First-principles data

According to r²SCAN+rVV10, 2,2,6,6-tetramethyl-3,5-heptanedione (enol) adsorbed on α-cristobalite SiO2(101) with 2.4 OSiMe3 and 2.4 OH per nm² (coverage 0.61 per nm², intact) (remark: one of several forms of this termination) has a deformation energy of the substrate of 0.30 eV, a deformation energy of the adsorbate of 0.03 eV, a ΔE$_{int}$ of the deformed adsorbate and slab of -1.12 eV and a nonlocal correlation contribution to the adsorption energy (dispersion) of -0.68 eV.
At the r²SCAN+rVV10 level, atomic H adsorbed on Si(100)-(2×1), with one F on each dimer atom (coverage 0.85 per nm²) (remark: a bond of the surface opens) shows a deformation energy of the substrate of 2.07 eV, a ΔE$_{int}$ of the deformed adsorbate and slab of -3.53 eV, a nonlocal correlation contribution to the adsorption energy (dispersion) of -0.05 eV, a ΔZPVE upon adsorption of 0.22 eV and a highest-frequency harmonic mode of the adsorbate of 2154 cm-1.
According to r²SCAN+rVV10, AsMe3 adsorbed on hydroxylated α-Al2O3(0001), with 15.3 bridging OH per nm² (coverage 0.73 per nm², intact) has a deformation energy of the substrate of 0.03 eV, a deformation energy of the adsorbate of 0.01 eV, a ΔE$_{int}$ of the deformed adsorbate and slab of -0.55 eV and a nonlocal correlation contribution to the adsorption energy (dispersion) of -0.28 eV.
At the r²SCAN+rVV10 level, SiF2 adsorbed on amorphous HfO2 with 6.7 OH per nm² (coverage 0.84 per nm², intact) (remark: one small patch, and a learned potential made the glass) shows a deformation energy of the substrate of 0.79 eV, a deformation energy of the adsorbate of 0.28 eV, a ΔE$_{int}$ of the deformed adsorbate and slab of -2.47 eV, a nonlocal correlation contribution to the adsorption energy (dispersion) of -0.17 eV, a ΔZPVE upon adsorption of 0.05 eV and a highest-frequency harmonic mode of the adsorbate of 739 cm-1.
According to r²SCAN+rVV10, Mo(CO)₆ on the bare (101) surface of anatase TiO₂ (coverage 0.86 per nm², intact) has a deformation energy of the substrate of 0.03 eV, a deformation energy of the adsorbate of 0.06 eV, a ΔE$_{int}$ of the deformed adsorbate and slab of -0.96 eV and a nonlocal correlation contribution to the adsorption energy (dispersion) of -0.47 eV.
At the r²SCAN+rVV10 level, PhSH adsorbed on TiN(111), with a full layer of NH in the places of the next N (coverage 1.08 per nm², intact) (remark: an idealized termination) shows a deformation energy of the substrate of 0.04 eV, a deformation energy of the adsorbate of 0.08 eV, a ΔE$_{int}$ of the deformed adsorbate and slab of -0.73 eV and a nonlocal correlation contribution to the adsorption energy (dispersion) of -0.45 eV.